Simulation summary

At the DFT (r2SCAN) level, ScAl3N4 (Cc) (remark: doubtful: it includes the strain energy of another functional's geometry) shows an E_f of -1.61 eV per atom. At the DFT (PBE) level, NbCr5B3 (Pmma) shows an E_f of -0.34 eV per atom. At the PET-MAD-S 1.6 (machine-learned potential) level, Sr4ScNbSe8 (C2/m) shows an E_f of -1.79 eV per atom. According to DFT (PBE), CoPt4Ni3 (P4mm) has an E_f of -0.05 eV per atom. According to DFT-LDA, SnZnSe2 (P-6m2) has an E_f of -0.32 eV per atom. According to SevenNet-0 (machine-learned potential), Sr3ZrOsO7 (I4mm) has an E_f of -2.52 eV per atom. According to DFT (PBE), Ti2HfTa2Si5 (R3m) has an E_f of -0.31 eV per atom. According to DFT (PBE), HfSnO4 (Pmmn) has an E_f of -2.43 eV per atom. According to DFT (PBEsol), CuInSi2O6 (C2/c) has an E_f of -2.08 eV per atom. At the SevenNet-l3i5 (machine-learned potential) level, LaCrSb3 (Pbcm) shows an E_f of -0.53 eV per atom. According to PBE+U, Hg2MnF4 (Pbam) has an E_f of -2.04 eV per atom. According to TPSS, Al2NP (R-3m) (remark: doubtful: it includes the strain energy of another functional's geometry) has an E_f of -0.50 eV per atom.